Calculated properties

According to PET-OMAD-S (machine-learned potential), chalcopyrite AgTlSe2 (I-42d) (-1.5% biaxial strain in the (100) plane) has a strain energy Es of 1.634 meV/atom and a half-trace of the in-plane stress tensor (compression negative) of -0.604 GPa. According to HISS, rock-salt ZrN (Fm-3m) (+4.5% shear strain between [001] and [110]) (remark: doubtful) has a strain energy Es of 9.295 meV/atom. At the non-SCC DFTB (tight binding) level, C₃Si₅ (I4̄2m) (uniaxial strain ∥ [001]: +1.5%) shows a strain energy Es of 1.630 meV/atom and a uniaxial tensile stress (negative in compression) of 2.418 GPa. According to PET-OMat-S (machine-learned potential), Ni3AgN (Pm-3m) (+3% biaxial strain in the (001) plane, other dimensions held) has a strain energy Es of 23.84 meV/atom and a half-trace of the in-plane stress tensor (compression negative) of 10.52 GPa. According to EAM (force field), L12 AgPt₃ (under biaxial strain of +2.4% in the (001) plane, other dimensions fixed) has a strain energy Es of 26.37 meV/atom and a half-trace of the in-plane stress tensor (compression negative) of 10.65 GPa. At the PET-MAD-S 1.6 (machine-learned potential) level, Al₄As₄Ga₂NP (Cm) (+4.5% [001]/[010] shear strain) shows a strain energy Es of 6.646 meV/atom and a shear stress component of 2.400 GPa. According to DFT-LDA, Ag₂B₂SeTe₃ (C2) (+3% (001) biaxial strain) has a strain energy Es of 9.699 meV/atom and a half-trace of the in-plane stress tensor (compression negative) of 2.193 GPa. At the DFT (r2SCAN) level, In7Sn2 (P-31m) (-0.8% biaxial strain in the (11-20) plane) shows a strain energy Es of 0.623 meV/atom and a half-trace of the in-plane stress tensor (compression negative) of -0.543 GPa. At the DFT (PBEsol) level, Ba₄BrHN₂ (R3̄m) (-0.75% (0001) biaxial strain) shows a strain energy Es of 0.707 meV/atom and a half-trace of the in-plane stress tensor (compression negative) of -0.596 GPa. According to DFT (PBEsol), CuFSeSr (P4/nmm) (uniaxial [110] strain of +2%, laterally clamped) has a strain energy Es of 2.202 meV/atom and a uniaxial tensile stress (negative in compression) of 1.950 GPa. According to DFT (r2SCAN), Al₄In₃P₇ (R3m) (uniaxial [11̄00] strain of +3.6%, laterally clamped) has a strain energy Es of 12.66 meV/atom and a uniaxial tensile stress (negative in compression) of 4.852 GPa. According to hybrid DFT (HSE06), Co₃GaMg₂ (R3̄m) (-1% (0001) biaxial strain) (remark: doubtful) has a strain energy Es of 2.199 meV/atom and a half-trace of the in-plane stress tensor (compression negative) of -2.455 GPa. According to DFT (PBEsol), Ba₂HfSe₄ (I4/mmm) (under biaxial strain of +1.5% in the (001) plane, other dimensions fixed) has a strain energy Es of 4.883 meV/atom and a half-trace of the in-plane stress tensor (compression negative) of 1.846 GPa. At the DFT (PBEsol) level, AuBa₂P (Fm3̄m) (under biaxial strain of +1.5% in the (111) plane, other dimensions fixed) shows a strain energy Es of 3.944 meV/atom and a half-trace of the in-plane stress tensor (compression negative) of 1.401 GPa. At the Stillinger-Weber (force field) level, zinc-blende CdS (F-43m) (+2% uniaxial strain along [001]) shows a strain energy Es of 2.722 meV/atom and a uniaxial tensile stress (negative in compression) of 1.763 GPa. According to rSCAN, 2H-SiC (P63mc) (+2.4% uniaxial strain along [1-100]) has a strain energy Es of 9.169 meV/atom and a uniaxial tensile stress (negative in compression) of 11.95 GPa.